First-principles data

Within r2SCAN+rVV10//rev-vdW-DF2, the reaction RhCl(PF3)* → Rh(PF3)* + Cl* on Al/Rh-terminated RhAl(110) (remark: the same calculation in rev-vdW-DF2 missed its lab check; the saddle has no imaginary mode on a rigid slab) is found to have an activation barrier from the adsorbed reactant of 0.40 eV.
Within ωB97M-V//ωB97X-D3(BJ), gaseous MoCl (name: molybdenum monochloride) (remark: a ground state's spin is unsure) is found to have a change in the anion's energy on relaxing from the neutral's geometry of -0.19 eV.
perovskite (SrTiO₃)_4 containing 1 substitutional Ba at Sr positions ((111) film clamped to the lattice of SrRuO3, space group Pm) was studied in r2SCAN+rVV10 (remark: not checked against measurements; for one orientation of the dopants), where its share of O in the valence band edge equals 0.99 and its share of Ti in the conduction band edge equals 0.93.
Within r2SCAN+rVV10 on r2SCAN geometries, interstitially incorporated Co in amorphous Al₂O₃ (εF = Eg/2, referenced to the VBM) (remark: not checked against measurements; a learned potential made the glass) is found to have a most stable charge state of 2 e.
Within ωB97M-V//ωB97X-D3(BJ), the gas-phase ion-pair formation e⁻ + dmap → (CH3)2NCH2CHCH3⁺ (rearranged) + O⁻ + e⁻ (parent molecule: 1-dimethylamino-2-propoxyl radical) (remark: not checked against measurements) is found to have a thermochemical threshold energy at 0 K of 7.38 eV.
The reaction [CH3O]* + Ru(tmm)(CO)3 → [CH3O]Ru(tmm)(CO)2* + CO (Ru(tmm)(CO)3 = tricarbonyl(trimethylenemethane)ruthenium) at a full inhibitor layer of trimethoxy(propyl)silane (bound by Si(nPr)(OMe)3 → SiC5H13O2* + CH3O*; 1.3 per nm²) on clean (001) surface of C54-TiSi₂ (surface cell area 1.57 nm²) was studied in optB88-vdW//r2SCAN+rVV10 (remark: not checked against measurements; other bonds change too; the separated products may be too high; the slab has a lower form), where its reaction energy (from the separated reactants to the separated products) equals 1.00 eV.
Within ωB97M-V/SMD//B3LYP-D4 with no outer waters, the [In(C₂H₇NO)₂(H₂O)₂]3+ cation in aqueous media (distorted octahedral, singlet, ligand bound by 2 alcohol OH and 2 amine N, protonated at coordinated alcohol O ×2; ligand, in any protonation state: ethanolamine) is found to have a lowest Wiberg bond order from In to the ligand's amine N of 0.41, a highest Wiberg bond order from In to the ligand's amine N of 0.42, a lowest Wiberg bond order from In to the ligand's alcohol OH of 0.28, a highest Wiberg bond order from In to the ligand's alcohol OH of 0.29, a lowest Wiberg bond order from In to water of 0.31 and a highest Wiberg bond order from In to water of 0.32.
Within ωB97M-V//ωB97X-D3(BJ), the gas-phase ion-pair formation e⁻ + SiH3(vinyl) → SiH2(vinyl)⁺ + H⁻ + e⁻ (remark: not checked against measurements) is found to have a thermochemical threshold energy at 0 K of 10.12 eV.